formula	symmetry	case	functional	nearest C–Ti separation [Å]
Ti2N	P42/mnm	interstitial C, another low site, C next to 6 Ti, 1.78 Å from the nearest ideal Ti site	r2SCAN	1.98